Computed values

Task: estimate the r²SCAN result for Ni4Pd3Cu (P4mm) (remark: the magnetic order is undecided).
Answer: largest local moment 0.88 μ_B, μ_0M_s 0.40 T, absolute value of the spin polarization at EF 62 % and energy advantage of parallel spin alignment over the best alternative arrangement 0.0 meV per magnetic atom

Q: What does r2SCAN+U give for a (120) slab of NbMoO4 (Pca21)?
A: The IP is 5.40 eV.

Task: estimate the r2SCAN+rVV10 result for CrHfO5 (C2221).
Answer: mean atomic volume 12.5 Å3/atom

Q: What does r2SCAN+U+rVV10 give for VSiF7 (P-1)?
A: The ΔHf is -3.26 eV/atom.

Q: What does r²SCAN give for ScIrH3 (P-3m1)?
A: The ΔHf is -0.50 eV/atom.

Task: estimate the r²SCAN result for Fe2IrGa (P4/mmm).
Answer: ΔHf -0.24 eV/atom

Task: estimate the r2SCAN+rVV10 result for ScAg3GaBi3 (P3m1).
Answer: ΔHf -0.16 eV/atom

Task: estimate the r²SCAN result for Li5MgMn2N3S (Pc).
Answer: largest local moment 3.58 μ_B and μ_0M_s 0.00 T